Computed values

r²SCAN predicts that the (113) facet of Y2TlPb3 (space group Amm2, #38) has a specific surface energy of 0.64 J m⁻².
r²SCAN predicts that the (110) facet of Nb4W5 (space group I4/mmm, #139) has a specific surface energy of 2.74 J m⁻².
r²SCAN predicts that the (203) facet of Mg3Al2Ge3 (space group Pnma, #62) has a work function of 3.74 eV.
r²SCAN gives the (100) surface of La3Ru2Sn3 (space group C2/m) (remark: on the LaSn side of (100), next to La and Sn) an activation barrier Ea for N2(ads) dissociation calculated with the r2SCAN functional of 0.67 eV, a DFT-r2SCAN reaction barrier for N2 dissociation starting from the free molecule and clean surface of 0.90 eV and a final-state energy for N2 dissociation onto adjacent sites (r2SCAN) of -0.93 eV.